{"compound": "SiO2(001) [I-42d]/Ba3SiO5(001) [I4/mcm] heterointerface, coincidence cell 3", "method": "r2SCAN+rVV10 with HSE06 band edges", "valence offset (film less substrate) [eV]": -3.94, "conduction offset (film less substrate) [eV]": -1.06}
{"compound": "CuInTe2(110) [I-42d]/Mg2Si(110) [Fm-3m] heterointerface", "method": "r2SCAN+rVV10 with HSE06 band edges", "valence offset (film less substrate) [eV]": -0.286, "conduction offset (film less substrate) [eV]": 0.00708}
{"compound": "SrS(100) [Fm-3m]/SrTiO3(110) [Pm-3m] heterointerface, coincidence cell 2", "method": "r2SCAN+rVV10 with HSE06 band edges", "valence offset (film less substrate) [eV]": 1.36, "conduction offset (film less substrate) [eV]": 1.44}
{"compound": "TiO2(101) [I41/amd]/SnS2(0001) [P-3m1] heterointerface", "method": "r2SCAN+rVV10 with HSE06 band edges", "valence offset (film less substrate) [eV]": -1.15, "conduction offset (film less substrate) [eV]": 0.155}
{"compound": "HfSe2(0001) [P-3m1]/Ba5Ta4O15(0001) [P-3m1] heterointerface", "method": "r2SCAN+rVV10 with HSE06 band edges", "valence offset (film less substrate) [eV]": 0.222, "conduction offset (film less substrate) [eV]": -3.13}
{"compound": "KBr(100) [Fm-3m]/LaBr3(11-20) [P63/m] heterointerface", "method": "r2SCAN+rVV10 with HSE06 band edges", "valence offset (film less substrate) [eV]": 1.23, "conduction offset (film less substrate) [eV]": 2.34}
{"compound": "P21/m Bi2In4S9(100) on Fd-3m Si(110)", "method": "r2SCAN+rVV10 with HSE06 band edges", "valence offset (film less substrate) [eV]": -2.08, "conduction offset (film less substrate) [eV]": -0.893}
{"compound": "La2O2Se(0001) [P-3m1]/SnSe(100) [Pnma] heterointerface", "method": "r2SCAN+rVV10 with HSE06 band edges", "valence offset (film less substrate) [eV]": -0.856, "conduction offset (film less substrate) [eV]": 1.42}
{"compound": "LiCl(100) [Fm-3m]/ScNiSb(110) [F-43m] heterointerface", "method": "r2SCAN+rVV10 with HSE06 band edges", "valence offset (film less substrate) [eV]": -5.10, "conduction offset (film less substrate) [eV]": 2.43}
{"compound": "BaSiO3(001) [P212121]/ZnSnF6(11-20) [R-3] heterointerface", "method": "r2SCAN+rVV10 with HSE06 band edges", "valence offset (film less substrate) [eV]": 2.59, "conduction offset (film less substrate) [eV]": 2.73}
{"compound": "LaAlO3(100) [Pm-3m]/BaO2(001) [I4/mmm] heterointerface", "method": "r2SCAN+rVV10 with HSE06 band edges", "valence offset (film less substrate) [eV]": -0.417, "conduction offset (film less substrate) [eV]": 0.595}
{"compound": "SrO(100) [Fm-3m]/CaCO3(10-14) [R-3c] heterointerface", "method": "r2SCAN+rVV10 with HSE06 band edges", "valence offset (film less substrate) [eV]": 1.51, "conduction offset (film less substrate) [eV]": -0.846}
{"compound": "CaF2(111) [Fm-3m]/CaMg2As2(0001) [P-3m1] heterointerface", "method": "r2SCAN+rVV10 with HSE06 band edges", "valence offset (film less substrate) [eV]": -6.82, "conduction offset (film less substrate) [eV]": 0.828}
{"compound": "BaB2Se6(001) [Cmce]/SrAu2O4(110) [I41/a] heterointerface", "method": "r2SCAN+rVV10 with HSE06 band edges", "valence offset (film less substrate) [eV]": 0.353, "conduction offset (film less substrate) [eV]": -0.185}
{"compound": "SnS2(0001) [P-3m1]/MgSe2(110) [Pa-3] heterointerface", "method": "r2SCAN+rVV10 with HSE06 band edges", "valence offset (film less substrate) [eV]": -1.18, "conduction offset (film less substrate) [eV]": -1.56}
{"compound": "RbCl(100) [Fm-3m]/Na4OI2(001) [I4/mmm] heterointerface, coincidence cell 2", "method": "r2SCAN+rVV10 with HSE06 band edges", "valence offset (film less substrate) [eV]": -1.75, "conduction offset (film less substrate) [eV]": 0.816}
{"compound": "Pr2O2S(0001) [P-3m1]/Pr2O3(0001) [P-3m1] heterointerface", "method": "r2SCAN+rVV10 with HSE06 band edges", "remark": "4f levels left out", "valence offset (film less substrate) [eV]": 0.944, "conduction offset (film less substrate) [eV]": -0.376}
{"compound": "BiVO4(010) [C2/c]/NdN(100) [Fm-3m] heterointerface", "method": "r2SCAN+rVV10 with HSE06 band edges", "remark": "4f levels left out", "valence offset (film less substrate) [eV]": -2.82, "conduction offset (film less substrate) [eV]": -0.176}
{"compound": "R-3m Sb2Te3(0001) on P-3m1 Pd3P2S8(0001)", "method": "r2SCAN+rVV10 with HSE06 band edges", "valence offset (film less substrate) [eV]": 2.03, "conduction offset (film less substrate) [eV]": -0.282}
{"compound": "CaO(100) [Fm-3m]/CaMg2N2(10-11) [P-3m1] heterointerface, coincidence cell 2", "method": "r2SCAN+rVV10 with HSE06 band edges", "valence offset (film less substrate) [eV]": -1.94, "conduction offset (film less substrate) [eV]": 0.0687}
{"compound": "R-3m BaSiF6(10-10) on Fm-3m Cs2SnCl6(100), fit 2", "method": "r2SCAN+rVV10 with HSE06 band edges", "valence offset (film less substrate) [eV]": -3.19, "conduction offset (film less substrate) [eV]": 3.21}
{"compound": "F-43m ZnS(111)A on P-6m2 GaSe(0001)", "method": "r2SCAN+rVV10 with HSE06 band edges", "valence offset (film less substrate) [eV]": 0.105, "conduction offset (film less substrate) [eV]": 1.73}
{"compound": "SrF2(110) [Fm-3m]/CoAl2O4(110) [Fd-3m] heterointerface", "method": "r2SCAN+rVV10 with HSE06 band edges", "valence offset (film less substrate) [eV]": -3.34, "conduction offset (film less substrate) [eV]": 0.643}
{"compound": "SrCl2(110) [Fm-3m]/AlP(110) [F-43m] heterointerface", "method": "r2SCAN+rVV10 with HSE06 band edges", "valence offset (film less substrate) [eV]": -3.16, "conduction offset (film less substrate) [eV]": 1.22}